Computed values

Crystal & Case & Functional & Remark & Result \\
\hline
reaction Sc(Me-amd)Cp2* → Sc(Me-amd)(Cp)* + (Cp)* on Al/Sc-terminated Al3Sc(111) precovered with 2.0 (Cp) per nm² & 2.03 nm² cell, Me-amd: N,N'-dimethylacetamidinate & harmonic transition-state theory on RPBE//rev-vdW-DF2 & the path may rise further; only an estimate, as no saddle converged; may be too fast, as any rise to the separated fragments isn't counted; the reactant is unbound in this method, so this means little & decadic logarithm of the forward rate coefficient in s⁻¹ at 200 °C -1.9; decadic logarithm of the forward rate coefficient in s⁻¹ at 300 °C 0.5; decadic logarithm of the forward rate coefficient in s⁻¹ at 400 °C 2.1 \\
the reaction Ru(Me-amd)2(CO)2* + O* → Ru(CH3NC(CH3)NCH2)(Me-amd)(CO)2* + OH* on Ru(10-15) precovered with 5.9 O per nm² & 1.69 nm² cell, Me-amd: N,N'-dimethylacetamidinate & harmonic transition-state theory on RPBE//rev-vdW-DF2 & the layer rearranges into a higher form than its reference, and a lower one may exist; the search may have missed a lower arrangement of the layer; may be too fast, as any rise to the separated fragments isn't counted & log10 of the forward rate coefficient in s⁻¹ per surface site at 200 °C, for unit coverages of the reactants -1.2; log10 of the forward rate coefficient in s⁻¹ per surface site at 300 °C, for unit coverages of the reactants 1.3; log10 of the forward rate coefficient in s⁻¹ per surface site at 400 °C, for unit coverages of the reactants 3.1 \\